DFT results

We ran DFT-HSE06 on the Ir interstitial in low quartz (silica) (charge 0, spin 1/2, about C1 symmetry, nucleus: Ir with 2 O at 1.97 to 2.11 Å and 1 Si at 2.25 Å, part of the defect and with the most spin) (remark: transition-metal guests' couplings missed their lab check; much of the isotropic part may be the PAW potential's error; the PAW potential made test molecules' isotropic parts too large; the orbital term is left out, and may be large; the isotropic part lacks core polarization; in a test radical the isotropic part was over 25% off the all-electron value) and found that its smallest-magnitude principal value of the ¹⁹³Ir hyperfine tensor is 296 MHz, its ¹⁹³Ir A-tensor principal component (middle by magnitude) is 328 MHz and its largest-magnitude principal component of the Ir-193 HFC tensor is 345 MHz.